Simulation summary

r2SCAN+U predicts that WP₂O₇ (P2₁) has an onset of opposite-spin states below the top of the valence band of 2.11 eV and a fully spin-polarised energy range at the bottom of the conduction band of 0.99 eV.
r2SCAN+U predicts that Ba₃La₇Cr₇Ti₃O₃₀ (P1) has an onset of opposite-spin states below the top of the valence band of 0.02 eV and a fully spin-polarised energy range at the bottom of the conduction band of 0.03 eV.
r2SCAN+U predicts that Mg30ZnNiO32 (P4/mmm) has an onset of opposite-spin states below the top of the valence band of 0.66 eV and a fully spin-polarised energy range at the bottom of the conduction band of 0.66 eV.
r2SCAN meta-GGA predicts that Gd₃CuGeS₇ (P6₃) has an onset of opposite-spin states below the top of the valence band of 0.04 eV and a fully spin-polarised energy range at the bottom of the conduction band of 0.01 eV.
r2SCAN meta-GGA predicts that NaYbSiO4 (Pnma) has an onset of opposite-spin states below the top of the valence band of 0.33 eV and a fully spin-polarised energy range at the bottom of the conduction band of 3.73 eV.
r2SCAN+U+rVV10 predicts that CuSb₂Xe₂F₁₆ (P2₁/c) has an onset of opposite-spin states below the top of the valence band of 0.02 eV and a fully spin-polarised energy range at the bottom of the conduction band of 0.99 eV.
r2SCAN+U predicts that orthorhombic Na₂Fe(PO₄)F has an onset of opposite-spin states below the top of the valence band of 1.25 eV and a fully spin-polarised energy range at the bottom of the conduction band of 0.15 eV.
r2SCAN+rVV10 gives C₃₀H₃₂N₆NiO₄P₂S₄ (P-1) an onset of opposite-spin states below the top of the valence band of 0.60 eV and a fully spin-polarised energy range at the bottom of the conduction band of 0.00 eV.
r2SCAN+U gives PaPuMoO6 (P-31c) an onset of opposite-spin states below the top of the valence band of 1.46 eV and a fully spin-polarised energy range at the bottom of the conduction band of 1.05 eV.
r2SCAN meta-GGA gives BaYbSi4N7 (P63mc) an onset of opposite-spin states below the top of the valence band of 0.03 eV and a fully spin-polarised energy range at the bottom of the conduction band of 3.12 eV.
r2SCAN+U gives rubidium uranium oxide (Rb₃U₂O₇) (Cmcm) an onset of opposite-spin states below the top of the valence band of 0.86 eV and a fully spin-polarised energy range at the bottom of the conduction band of 0.04 eV.
r2SCAN+U+rVV10 gives MnH2Cl6 (C2/c) an onset of opposite-spin states below the top of the valence band of 0.03 eV and a fully spin-polarised energy range at the bottom of the conduction band of 1.80 eV.